Simulation summary

Task: estimate the HSE06 result for the NH-decorated oxygen vacancy close to the a-SiO$_{2}$/a-InGaZnO$_{4}$ interface in model 2 (1.2 Å into the a-InGaZnO$_{4}$ from interface 1) (remark: one site in one model; not checked against measurements).
Answer: binding energy with respect to a gas-phase NH radical, positive when bound, with charge q = +1 before and after 3.57 eV and binding energy with respect to a gas-phase NH radical, positive when bound, with charge q = 0 before and after 5.23 eV

Task: estimate the transition-state theory on optB88-vdW//r2SCAN+rVV10 result for H2O adsorbed on a full inhibitor layer of trimethoxy(propyl)silane (bound by Si(nPr)(OMe)3 → SiC6H15O3* + ½ H2; 1.9 per nm²) on bare Ru(0001) (1.57 nm² cell, gas at 10 Pa) (remark: r2SCAN+rVV10 missed its lab check on layers' densities and losses).
Answer: log10(θ) at adsorption-desorption equilibrium for the intact molecule, 250 °C, reactions ignored -10.2

Task: estimate the PBEsol result for Ti randomly substituted for Ta in cubic tantalum(IV) carbide (space group Fm-3m) (c = 12.0/100 per lattice site, or 24% relative to Ta sites only).
Answer: closest Ti···Ti contact 3.06 Å, shortest Ti–Ta distance 3.06 Å, shortest Ti–C distance 2.15 Å, closest Ta···Ta contact 3.07 Å, shortest Ta–C distance 2.16 Å and closest C···C contact 3.06 Å

Task: estimate the PBEsol result for interstitial O in a stack with an a-ZrO$_{2}$ dielectric, TiN(001) top and bottom electrodes and 5.2 extra O per nm² (d = 1.7 Å from the electrode's outermost plane, interface 2, 8.6×10¹³ cm^-2) (remark: one site in one model; includes a wider rearrangement of the stack; not checked against measurements).
Answer: ΔE$_{f}$ at the gate-electrode Fermi level, O$_{2}$ molecules as reference -1.32 eV